formula	system	method	remark	share of the valence band maximum on layer 6 from the bottom [%]	conduction band minimum relative to the vacuum above (at M) [eV]	share of the conduction band minimum on layer 1 from the bottom [%]	share of the conduction band minimum on layer 2 from the bottom [%]	share of the conduction band minimum on layer 3 from the bottom [%]	share of the conduction band minimum on layer 4 from the bottom [%]
6-layer stack of BN in Ab Bc Ca Bc Ab Bc stacking	anion positions in capital letters, lowest atomic plane first	HSE06 on r²SCAN+rVV10 geometries	not checked against measurements	0.00	-1.038	6	17	47	20